DFT results

According to the Wannier-Mott model (on r2SCAN's masses and permittivity), tetragonal magnesium tin nitride (MgSnN2) [I-42d] has a Wannier-Mott exciton radius of 24.5 Å and a Wannier-Mott exciton binding energy of 0.053 eV. According to the Wannier-Mott model (on r2SCAN's masses and permittivity), RbCu3S2 [C2/m] has a Wannier-Mott exciton radius of 20.1 Å and a Wannier-Mott exciton binding energy of 0.053 eV. According to the Wannier-Mott model (on r2SCAN's masses and permittivity), cubic mercury aluminum oxide (HgAl2O4) [Fd-3m] has a Wannier-Mott exciton radius of 12.1 Å and a Wannier-Mott exciton binding energy of 0.146 eV. According to the Wannier-Mott model (on r2SCAN's masses and permittivity), tetragonal CsAuCl3 perovskite [I4/mmm] has a Wannier-Mott exciton radius of 36.6 Å and a Wannier-Mott exciton binding energy of 0.024 eV. At the the Wannier-Mott model (on r2SCAN's masses and permittivity) level, Mg3SbCl3 [Pm-3m] shows a Wannier-Mott exciton radius of 12.8 Å and a Wannier-Mott exciton binding energy of 0.128 eV. According to the Wannier-Mott model (on r2SCAN's masses and permittivity), orthorhombic Zn2NF [Pna2_1] has a Wannier-Mott exciton radius of 13.1 Å and a Wannier-Mott exciton binding energy of 0.122 eV. According to the Wannier-Mott model (on r2SCAN's masses and permittivity), rhombohedral magnesium tin selenide (MgSnSe2) [R-3m] has a Wannier-Mott exciton radius of 53.3 Å and a Wannier-Mott exciton binding energy of 0.013 eV. At the the Wannier-Mott model (on r2SCAN's masses and permittivity) level, hexagonal Ba2CuAsF2 [P6_3/mmc] shows a Wannier-Mott exciton radius of 19.0 Å and a Wannier-Mott exciton binding energy of 0.064 eV. At the the Wannier-Mott model (on r2SCAN's masses and permittivity) level, hexagonal Ba2CuSbF2 [P6_3/mmc] shows a Wannier-Mott exciton radius of 18.5 Å and a Wannier-Mott exciton binding energy of 0.061 eV. According to the Wannier-Mott model (on r2SCAN's masses and permittivity), monoclinic W2TcAsSe5 [Cm] has a Wannier-Mott exciton radius of 8.5 Å and a Wannier-Mott exciton binding energy of 0.063 eV. At the the Wannier-Mott model (on r2SCAN's masses and permittivity) level, orthorhombic radium selenide (RaSe) [Cmcm] shows a Wannier-Mott exciton radius of 11.0 Å and a Wannier-Mott exciton binding energy of 0.123 eV. At the the Wannier-Mott model (on r2SCAN's masses and permittivity) level, InOCl [Pmmn] shows a Wannier-Mott exciton radius of 5.9 Å and a Wannier-Mott exciton binding energy of 0.355 eV. At the the Wannier-Mott model (on r2SCAN's masses and permittivity) level, WMoTe4 [P-6m2] shows a Wannier-Mott exciton radius of 21.1 Å and a Wannier-Mott exciton binding energy of 0.023 eV. At the the Wannier-Mott model (on r2SCAN's masses and permittivity) level, monoclinic mercury tungsten oxide (Hg2WO4) [C2/c] shows a Wannier-Mott exciton radius of 10.8 Å and a Wannier-Mott exciton binding energy of 0.115 eV.